When the decomposition of SiBrI* into SiI* and Br* over the Mo/Si-terminated (110) facet of MoSi2 in its tetragonal phase is calculated with RPBE//rev-vdW-DF2 (remark: no saddle, as the path falls straight to the products), the activation energy along the proposed path, from the adsorbed reactant is 0.06 eV.

We ran r2SCAN + one-dimensional multiphonon theory with HSE06 coupling on F in an interstitial position paired with Hf on the In site (F_i–Hf_In) in InGaZnO4 in P2/m (cation-ordered model, 6-fold O-coordinated In site, mean neighbour distance 2.19 Å, spin moment 1 μB at charge +1 and 0 μB at charge 0, higher-energy local minimum at charge 0) (remark: from an extrapolated curve; other routes probably dominate; such values missed their lab check badly, and real capture can be far faster) and found that its direct multiphonon hole capture cross-section at 300 K, charge state 0 is 5.8e-20 cm².